Computed values

Ba2InSbSe5 in Cmc21
functional: GGA-PBE
formation energy: -1.19 eV/atom

ZrI3 in Pmmn
functional: MS2
formation energy: -1.01 eV/atom
observed: ZrI3 (phase not stated): formation enthalpy -397.48 kJ/mol (298 K)